Simulation summary

When triclinic Ni-Pd-Cu-Ag compound Ni₂Pd₂CuAg (P1̄) is calculated with MVS, the net magnetic moment is 0.30 μB/atom. We ran HSE06 on orthorhombic Cu₄CrFeSi₂Se₈ (Amm2) and found that its net magnetic moment is 0.50 μB/atom. We ran LDA on a nanosheet of monoclinic Mn₂SnS₆ (manganese tin sulfide) (C2/m) (layer count 2) and found that its net magnetic moment is 0.67 μB/atom. When 1T-Li₂NiO₂ is calculated with PBEsol+U, the net magnetic moment is 0.40 μB/atom. We ran PBEsol on hexagonal ZrFe₆Ge₆ (zirconium iron germanide) (P6/mmm) (remark: not the ground state) and found that its net magnetic moment is 0.60 μB/atom. We ran r2SCAN on the (100) surface plane of orthorhombic NaNpCO₅ (Pmn2₁) (film thickness 4.9 Å) and found that its net magnetic moment is 0.25 μB/atom. We ran r2SCAN on the (110) surface plane of cubic Sc-Co-Pd-Al compound ScCoPdAl (F4̄3m) (film thickness 6.5 Å) and found that its net magnetic moment is 0.25 μB/atom. We ran r2SCAN on the (100) surface plane of tetragonal Mn-Fe-Co-Ni compound MnFeCoNi (I4̄m2) (film thickness 5.2 Å) and found that its net magnetic moment is 2.34 μB/atom. We ran HSE06 on the (100) surface plane of tetragonal Pd-Ni-Au compound PdNiAu₆ (I4/mmm) (film thickness 6.0 Å) and found that its net magnetic moment is 0.14 μB/atom. When monoclinic Fe-Ru-Ni-Cu compound FeRu₂Ni₂Cu (C2) is calculated with PBEsol (remark: not the ground state), the net magnetic moment is 0.26 μB/atom. We ran r2SCAN on cubic K₂MnH₆ (potassium manganese hydride) (Fm3̄m) and found that its net magnetic moment is 0.33 μB/atom. We ran HISS on tetragonal Cr-Pd compound CrPd₄ (I4/m) (remark: not the ground state) and found that its net magnetic moment is 0.79 μB/atom. We ran r2SCAN+rVV10 on tetragonal MgMnGe (magnesium manganese germanide) (P4/nmm) and found that its net magnetic moment is 0.86 μB/atom. When the (110) surface plane of tetragonal Fe-Co-Pt compound Fe₂Co₃Pt₅ (P4/mmm) (film thickness 7.6 Å) is calculated with HSE12 (remark: doubtful: the cells may be in different spin or electronic states, so their differences needn't come from the stated change), the net magnetic moment is 1.58 μB/atom. We ran PBEsol on the (0001) surface of Ni3In (P63/mmc) (4.2 Å film) and found that its net magnetic moment is 0.30 μB/atom. When the (100) surface plane of monoclinic Fe-Pd-Ni compound FePd₂Ni₆ (C2/m) (film thickness 10.2 Å) is calculated with HSE06 (remark: doubtful: the run may have ended in a false, metastable or unconverged electronic or spin state), the net magnetic moment is 1.05 μB/atom.